First-principles data

At the HSE06 hybrid DFT level, a (11-20)-oriented surface of Sr2YSbO6 (space group R-3) (5.9 Å thick layer) shows a surface energy of 1.1 J/m².

According to vdW-DF-C09, a (100)-oriented surface of Sc4GeS3 (space group I4/mmm) (13.1 Å thick layer) (remark: doubtful: it includes the strain energy of another functional's geometry) has a surface energy of 1.0 J/m².

According to PET-OMAD-S (machine-learned potential), a (010)-oriented surface of zirconium niobium carbide ZrNb2C3 (space group Immm) (4.5 Å thick layer) has a surface energy of 1.7 J/m².

According to MACE-MPA-0 (machine-learned potential), the (11-20) surface of LaFe (space group R-3m) (3.9 Å film) has a surface energy of 1.0 J/m².

At the HSE06 hybrid DFT level, a (11-20)-oriented surface of magnesium lanthanum nickel phosphide MgLaNi2P2 (space group P-3m1) (7.9 Å thick layer) (remark: doubtful: it includes the strain energy of another functional's geometry) shows a surface energy of 1.1 J/m².

According to SevenNet-0 (machine-learned potential), a (10-10)-oriented surface of intermetallic Fe2Mo (space group P63/mmc) (4.0 Å thick layer) has a surface energy of 2.5 J/m².

According to MACE-MPA-0 (machine-learned potential), a (100)-oriented surface of lutetium copper arsenide LuCuAs2 (space group P4/nmm) (5.7 Å thick layer) has a surface energy of 1.1 J/m².

At the PET-OMat-S (machine-learned potential) level, a (101)-oriented surface of intermetallic NbSn2 (space group I4/mcm) (4.3 Å thick layer) shows a surface energy of 0.9 J/m².